First-principles data

the gas-phase dissociative electron attachment e⁻ + Si(NMe2)(OMe)2 → Si(OMe)2 + NMe2⁻ was studied in PBE0-D3(BJ)//ωB97X-D3(BJ) (remark: not checked against measurements), where its reaction threshold energy from thermochemistry at 0 K equals 1.57 eV. the gas-phase dissociative ionization e⁻ + NbOCl3 → NbCl3⁺ + O + 2 e⁻ was studied in PBE0-D3(BJ)//ωB97X-D3(BJ) (remark: not checked against measurements), where its reaction threshold energy from thermochemistry at 0 K equals 15.30 eV. Within CCSD(T)//ωB97X-D3(BJ), the WF2Cl⁻ + F dissociation channel of electron attachment to an isolated WF3Cl molecule (remark: not checked against measurements; a ground state's spin is unsure) is found to have a reaction threshold energy from thermochemistry at 0 K of 3.74 eV. the gas-phase dissociative ionization e⁻ + InMe2(CH2SiMe3) → InMe(CH2SiMe3)⁺ + CH3 + 2 e⁻ was studied in PBE0-D3(BJ)//ωB97X-D3(BJ) (remark: not checked against measurements), where its reaction threshold energy from thermochemistry at 0 K equals 8.18 eV.